InSiTe3 (space group P-31m), W substituting for In, 1 in 6 / PBEsol+SOC / total magnetic moment per cell: 2.969 Bohr magnetons / highest spin moment of any atom: 1.674 Bohr magnetons / magnitude of the largest atomic orbital magnetic moment: 0.080 Bohr magnetons
Sc4Al3N7 (space group Cm) / r2SCAN / a-axis lattice constant: 10.13 Å / length of lattice vector b: 3.057 Å / unit-cell edge length c: 9.201 Å
Rh2 Sn3 (space group P6<sub>3</sub>/mmc), (11-20) slab, 8.3 Å thick film / r²SCAN+D3(BJ)-ATM / workfunction: 4.52 eV
TlHfS2F (space group P21/m) / PBEsol (remark: doubtful) / CBM effective mass: 0.70 m_e